compound  space group  system  method  lowest temperature at which the thermally averaged structure changes symmetry on heating in MD with a foundation-model potential [K]
MgAuGa  P-62m, no. 189  temperature: 800  PET-MAD, by heating in classical dynamics  75
NaPt3Si2  Imm2, no. 44  temperature: 1200  PET-MAD, by heating in classical dynamics  338